the gas-phase reaction Cu(acac)(CNMe) → Cu(acac) + CNMe (CNMe: methyl isocyanide, acac: acetylacetonato) was studied in ωB97M-V//PBE0-D3(BJ) (remark: this method missed its lab check), where its reaction free energy at 700 K and 1 bar equals 58 kJ mol⁻¹.
Within ωB97M-V//PBE0-D3(BJ), the gas-phase reaction [ZnMe(OMe)]2 → 2 ZnMe(OMe) (remark: not checked against measurements) is found to have a reaction free energy at 700 K and 1 bar of 31 kJ mol⁻¹.